Computed values

Calculations on (cyclopentadienyl)trimethoxohafnium adsorbed on amorphous HfO2 surface bearing 6.7 OH groups per nm² (surface cell area 1.19 nm²) with r2SCAN+rVV10 (remark: one patch of a glass that a learned potential made) yield a shortest O–Hf distance between the molecule and the surface (O in the molecule, Hf in the surface) of 2.15 Å, a shortest Hf–O distance between the molecule and the surface (Hf in the molecule, O in the surface) of 2.15 Å, a shortest O–H distance between the molecule and the surface (O in the molecule, H in the surface) of 1.72 Å, a relative lengthening of the molecule's most elongated Hf-O bond upon adsorption of 13 % and a Q_Bader(adsorbate) of 0.02 e.